Computed values

At the r²SCAN+rVV10 level, a free-standing (010) film of 6 cation layers cut from polar orthorhombic (Pca21) ZrO2 (polar axis c, with 4 H2O taken up on each face per 27 Å² cell) (remark: this method missed its lab check) shows an E$_{surf}$ (mean of both faces, relative to the crystal and free H2O at 0 K) of -0.97 J m⁻² and an adsorption energy per H$_2$O relative to the bare film (negative if favorable) of -1.280 eV.

At the PBEsol on r²SCAN+rVV10 geometries level, a free-standing (100) film of 6 cation layers cut from polar orthorhombic (Pca21) HfO2 (polar axis c, with 2 HCl taken up on each face per 25 Å² cell) (remark: not checked against measurements) shows an E$_{surf}$ (mean of both faces, relative to the crystal and free HCl at 0 K) of -0.03 J m⁻², an E − E$_{ref}$ (ref.: bulk monoclinic P21/c with isolated HCl at 0 K) of 51.2 meV per cation, a ΔE$_{bulk}$ of the parent phase relative to the m-phase (P21/c) of 60.0 meV per cation and an adsorption energy per HCl relative to the bare film (negative if favorable) of -1.314 eV.